{"formula": "amorphous SiO2 surface carrying 4.1 × 10¹⁴ OH/cm²", "case": "band of the bend of OH bonded to Si (one mode per cell) at the reacting site before the step O-H* + (O)2HfCl2* → (O)3HfCl* + HCl (earlier: HfCl4 binds at O-H and loses Cl as HCl, then the grafted group loses Cl as HCl to another O-H), computational cell 1.5 nm² in area", "xc": "r2SCAN+rVV10", "remark": "not checked against measurements; one small patch, and a learned potential made the glass", "out-of-plane IR intensity per cell [km/mol]": 22}